First-principles data

Formula	System	Method	Remark	Shortest bond from adsorbate O to surface Ta [Å]
SiMe3(OH) adsorbed on bare cubic TaN(100), distorted	coverage 0.65 per nm², intact	vdW-DF2	the thin slab distorts; the surface is metastable, as it has a lower form; at best metastable, as a reacted form is lower in r2SCAN+rVV10	2.29